Calculated properties

## 3C-SiC, O(i) center, charge state q = 0
HSE06 hybrid DFT results
remark: from a small supercell, whose images affect the defect strongly; rough, as an atom is too loosely held to be harmonic
O–C stretching force constant for the nearest C atom: 31.0 eV/Å²
O–Si stretching force constant for the nearest Si atom: 30.7 eV/Å²
O–Si stretching force constant for the 2nd nearest Si atom: -0.9 eV/Å²
radial force constant kr between O and each of the 2nd to 3rd closest neighbouring C atoms: 5.4 eV/Å²